3R-molybdenum(IV) sulfide, vanadium incorporated on the molybdenum sublattice | DD-RSH-CAM + a hydrogenic model with r2SCAN's band mass (remark: less sure for a partly filled d or f shell; this method missed its lab check) | transition level ε(-1/0) measured from the VBM: 0.08 eV | transition level ε(-1/0) measured down from the CBM: 1.24 eV
tausonite (strontium titanium oxide), rhenium incorporated on the titanium sublattice | r2SCAN with HSE06 band edges (remark: spin-orbit coupling matters here, and is left out; a charge may not be stable; less sure for a partly filled d or f shell; the host's gap is unsure) | transition level ε(0/+1) measured from the VBM: 2.39 eV | transition level ε(0/+1) measured down from the CBM: 0.94 eV | transition level ε(-3/0) measured from the VBM: 3.18 eV | transition level ε(-3/0) measured down from the CBM: 0.15 eV
molybdite (molybdic oxide), selenium incorporated on the oxygen sublattice, 4c Wyckoff site, 1 Mo neighbors, mean distance 1.67 Å | r2SCAN+rVV10 with HSE06 band edges (remark: the host's gap is unsure) | transition level ε(+2/+4) measured from the VBM: 1.63 eV | transition level ε(+2/+4) measured down from the CBM: 1.62 eV | transition level ε(0/+2) measured from the VBM: 2.04 eV | transition level ε(0/+2) measured down from the CBM: 1.21 eV
AlGa7As8 (F-43m, no. 216), bismuth incorporated on the gallium sublattice, ordered-alloy cell, site 4a, As coordination number 4, mean interatomic distance to these As atoms 2.46 Å | r2SCAN with HSE06 band edges (remark: spin-orbit coupling matters here, and is left out; a charge may not be stable) | transition level ε(+1/+2) measured from the VBM: 0.29 eV | transition level ε(+1/+2) measured down from the CBM: 1.19 eV
hexagonal La2O3 (P-3m1), C on La's site, net spin 1 μB at charge -2 and 2 μB at charge -3, in a metastable form at charge -2 | HSE06 hybrid DFT (remark: one charge is never the lowest (negative U); the same atoms are lower as another defect) | transition level ε(-3/-2) measured from the VBM: 3.49 eV | transition level ε(-3/-2) measured down from the CBM: 1.75 eV
zinc-blende GaAs (F-43m), As on Ga's site next to Te on As's site, in its lowest form at each charge | DD-r2SCAN | transition level ε(0/+1) measured from the VBM: 1.25 eV | pressure coefficient of ε(+1/0) − EV: 15 meV/GPa | pressure coefficient of EC − ε(+1/0): 99 meV/GPa
monoclinic zirconium oxide (P21/c, no. 14), technetium incorporated on the zirconium sublattice, N↑ − N↓ equivalent to 0 μB at q = +3 and 1 μB at q = +2 | HSE06 hybrid DFT (remark: the host itself traps this carrier about as well) | transition level ε(+2/+3) measured from the VBM: 0.66 eV | transition level ε(+2/+3) measured down from the CBM: 4.63 eV
disilicon dinitride oxide (Cmc21, no. 36), phosphorus incorporated on the silicon sublattice, N↑ − N↓ equivalent to 0 μB at q = -1 and 1 μB at q = -2 | HSE06 hybrid DFT (remark: it has rearranged away from the named sites; one charge is never the lowest (negative U)) | transition level ε(-2/-1) measured from the VBM: 6.34 eV | transition level ε(-2/-1) measured down from the CBM: 0.25 eV
ceria (cerium(IV) oxide) (Fm-3m, no. 225), palladium at an interstitial site | r2SCAN with HSE06 band edges (remark: a lower state may be missing; less sure for a partly filled d or f shell; r2SCAN misplaces the host's 4f levels; an unsure finite-size correction; a charge may not be stable; the host's gap may be too narrow) | transition level ε(+3/+4) measured from the VBM: 1.17 eV | transition level ε(+3/+4) measured down from the CBM: 2.46 eV
HfSiO4 (I41/amd), Au on Si's site | HSE06 hybrid DFT (remark: spin-orbit coupling matters here, and is left out; less sure for a partly filled d or f shell; the host's gap may be too narrow) | transition level ε(0/+1) measured from the VBM: 1.18 eV | transition level ε(0/+1) measured down from the CBM: 6.07 eV | transition level ε(-1/0) measured from the VBM: 2.05 eV | transition level ε(-1/0) measured down from the CBM: 5.20 eV | transition level ε(-2/-1) measured from the VBM: 3.72 eV | transition level ε(-2/-1) measured down from the CBM: 3.53 eV
zircon (ZrSiO4), arsenic at an interstitial site | HSE06 hybrid DFT (remark: a lower state may be missing; an unsure finite-size correction; the host's gap may be too narrow; the guest may have taken a host atom's site; this method missed its lab check) | transition level ε(+3/+5) measured from the VBM: 1.88 eV | transition level ε(+3/+5) measured down from the CBM: 4.58 eV
Ir atom inserted into amorphous GeS2, average of the lowest-energy sites of the cells | r2SCAN+rVV10 on r2SCAN geometries (remark: not checked against measurements; a learned potential made the glass; the guest binds to a flaw of the glass in some cells) | transition level ε(0/+1) measured from the VBM: 0.33 eV | transition level ε(-1/0) measured from the VBM: 0.64 eV